Simulation summary

An O atom (neighbours Ga at 1.85 Å (which has 2 O), Ga at 1.90 Å (5 O), Ga at 1.95 Å (6 O); 2.85 Å from the defect) at an O vacancy holding one H (charge 0; as H on metal; the missing O was bonded to 3 Ga; nearest metals Ga at 1.9 Å, Ga at 2.2 Å, Ga at 2.3 Å, Ga at 3.0 Å and Ga at 3.5 Å) in Ga₂O₃ (amorphous) was studied in HSE06 on r²SCAN geometries (remark: not checked against measurements; a learned potential made the glass; this form is never the stable one in HSE06), where its oxygen-17 isotropic hyperfine coupling (HFC) equals -92.0 MHz, its ¹⁷O hyperfine tensor eigenvalue closest to zero equals -78.0 MHz, its principal value of A(¹⁷O) with the second-largest magnitude equals -79.0 MHz and its ¹⁷O hyperfine coupling Azz (largest-magnitude principal value) equals -120 MHz.
An O atom (neighbours Zn at 1.88 Å (which has 2 O), Zn at 1.89 Å (4 O), Zn at 1.93 Å (4 O); 3.45 Å from the defect) at an O vacancy holding one H (charge 0; as H on metal; the missing O was bonded to 1 Ga and 3 Zn; nearest metals Ga at 2.0 Å, Zn at 2.0 Å, Zn at 2.5 Å, Zn at 2.5 Å and Zn at 2.8 Å) in amorphous Ga-Zn oxide (Ga:Zn = 1:2) was studied in HSE06 on r²SCAN geometries (remark: not checked against measurements; a learned potential made the glass; this form is never the stable one in HSE06), where its oxygen-17 isotropic hyperfine coupling (HFC) equals -108 MHz, its ¹⁷O hyperfine tensor eigenvalue closest to zero equals -86.0 MHz, its principal value of A(¹⁷O) with the second-largest magnitude equals -87.0 MHz and its ¹⁷O hyperfine coupling Azz (largest-magnitude principal value) equals -150 MHz.
Within LAK on r²SCAN geometries, an O atom (neighbours Zn at 1.85 Å (which has 3 O), In at 2.06 Å (5 O), In at 2.15 Å (5 O); 3.59 Å from the defect) at an O vacancy holding one H (charge 0; as H on metal; the missing O was bonded to 2 In and 1 Zn; nearest metals In at 1.6 Å, Zn at 2.4 Å, In at 2.4 Å, Ga at 3.0 Å and In at 3.7 Å) in low-density non-crystalline InGaZnO₄ (mass density 4.75 g/cm³) (remark: not checked against measurements; a learned potential made the glass; it may ionize in a larger cell; this form is never the stable one in HSE06) is found to have an oxygen-17 isotropic hyperfine coupling (HFC) of -64.0 MHz, a ¹⁷O hyperfine tensor eigenvalue closest to zero of -52.5 MHz, a principal value of A(¹⁷O) with the second-largest magnitude of -52.9 MHz and a ¹⁷O hyperfine coupling Azz (largest-magnitude principal value) of -86.5 MHz.
Within HSE06 on r²SCAN geometries, an O atom (neighbours Ga at 1.78 Å (which has 3 O), In at 2.05 Å (5 O), In at 2.14 Å (6 O); 3.09 Å from the defect) at an O vacancy (charge +1; the missing O was bonded to 3 Ga; nearest metals Ga at 1.9 Å, Ga at 2.0 Å, Ga at 2.4 Å, Ga at 2.9 Å and In at 3.7 Å) in amorphous indium gallium oxide with an atomic In:Ga ratio of 1:5 (remark: not checked against measurements; a learned potential made the glass; this form is never the stable one in HSE06) is found to have an oxygen-17 isotropic hyperfine coupling (HFC) of -25.0 MHz, a ¹⁷O hyperfine tensor eigenvalue closest to zero of -16.6 MHz, a principal value of A(¹⁷O) with the second-largest magnitude of -16.9 MHz and a ¹⁷O hyperfine coupling Azz (largest-magnitude principal value) of -41.5 MHz.